Computed values

Compound & Symmetry & Case & lab value & Functional & Remark & Energy of formation [eV/atom] \\
\hline
trigonal MoReS2Se2 & #156 & - & - & SevenNet-l3i5 (machine-learned potential) & doubtful: it includes the strain energy of another functional's geometry & -0.47 \\
Sr2SnNbO6 & P4/mmm & - & - & GGA-PBEsol & - & -2.61 \\
rhombohedral Y2PbSnO6 & #155 & - & - & MACE-MPA-0+D3(BJ) (machine-learned potential) & - & -2.46 \\
Hf4ZrC5 & R-3m & - & - & GGA-PBEsol & - & -1.01 \\
NiSe & - & two-dimensional (2D) nanosheet & - & GGA-PBEsol & - & -0.16 \\
monoclinic Ti4Ni4GeSi3 & #6 & - & - & r²SCAN & doubtful: it includes the strain energy of another functional's geometry & -0.83 \\
trigonal GeGa2Sb2Te7 & #156 & - & - & GGA-PBE & doubtful: it includes the strain energy of another functional's geometry & -0.12 \\
Zn2Sc2S5 & P-3m1 & - & - & PET-OMat-S+D3(BJ) (machine-learned potential) & - & -1.37 \\
HfZr2TiSi4 & Pm & - & - & r²SCAN & doubtful: it includes the strain energy of another functional's geometry & -0.88 \\
orthorhombic NiAg & #65 & - & - & GGA-PBEsol & - & 0.32 \\
trigonal W2Sn2SSe7 & #156 & - & - & MACE-MPA-0 (machine-learned potential) & doubtful: it includes the strain energy of another functional's geometry & -0.23 \\
rhombohedral Be3ZnS3Se & #160 & - & - & r²SCAN & - & -1.05 \\
CsInNb2O7 & P4/mmm & - & - & GGA-PBE & doubtful: it includes the strain energy of another functional's geometry & -2.08 \\
orthorhombic NdNi2GaAl2 & #63 & - & - & GGA-PBE & - & -0.59 \\
Sr2TiMoO6 & I4/m & - & - & GGA-PBE & - & -2.79 \\
orthorhombic AlC2N & #25 & - & - & revPBE & doubtful: it includes the strain energy of another functional's geometry & 0.46 \\
tetragonal Sr2TaSnO6 & #123 & - & - & PW91 & doubtful: it includes the strain energy of another functional's geometry & -2.61 \\
wurtzite CdTe & #186 & initial space group Cmc21 & CdTe (F-43m): formation enthalpy -92.47 kJ/mol & PBEsol+D3(BJ) & - & -0.20 \\
hexagonal BeSiN2 & #187 & - & - & MACE-MPA-0 (machine-learned potential) & doubtful: it includes the strain energy of another functional's geometry & -0.31 \\
TaNbCN & P3m1 & - & - & PET-OMat-S (machine-learned potential) & - & -0.83 \\
tetragonal SrGa2TiO6 & #123 & - & - & GGA-PBEsol & - & -1.97 \\
tetragonal NiSi2 & #139 & - & NiSi2 (Fm-3m): formation enthalpy -86.5 kJ/mol (298 K) & r²SCAN & - & 0.12 \\
tetragonal SrFe2PbO6 & #123 & - & - & AM05 & doubtful: it includes the strain energy of another functional's geometry & -1.66 \\
Mg3CdO4 & P2/m & - & - & LDA & doubtful: it includes the strain energy of another functional's geometry & -2.36 \\